Calculated properties

Cs2CuAsCl6 (space group Fm-3m, no. 225) by PBE+D3(BJ) → calculated E_gap 0.5 eV
Ga2AlP2Sb (space group P3m1) by LDA → calculated E_gap 0.0 eV
Nb2AsP3 (space group Cm, no. 8), uniaxial strain ε = -2.25% along [001] by PBE → calculated E_gap 0.0 eV
GaAlN2 (space group P3m1, no. 156), (0001) in-plane biaxial strain of -0.5% by GW (G₀W₀@PBEsol) → calculated E_gap 4.3 eV
K2AgAlCl6 (space group Fm-3m, no. 225), (001) in-plane biaxial strain of +1.6% by HSE06 → calculated E_gap 3.6 eV
Si2GeO6 (space group C2, no. 5), (001) in-plane biaxial strain of +1.5% by PBE → calculated E_gap 4.5 eV
InCu3O2 (space group Pmma, no. 51), pressure: 4 GPa by PBE+D3(BJ) → calculated E_gap 0.0 eV
PbZrSe3 (space group P4mm), on the lattice of PbZrS3 by HSE06@PBE → calculated E_gap 1.2 eV
GaAl4PAs4 (space group R3m, no. 160), (0001) in-plane biaxial strain of +2% by HSEsol → calculated E_gap 1.7 eV
Ba2PbWO6 (space group I4/m, no. 87) by r2SCAN → calculated E_gap 2.4 eV
PbCdO2 (space group P4/nmm, no. 129), same cell size and shape as PbGeO2 by rev-vdW-DF2 → calculated E_gap 0.4 eV
BaPbZr2O6 (space group P4/mmm, no. 123), +1.6% axial strain along [001] at fixed cross-section by RPBE → calculated E_gap 3.3 eV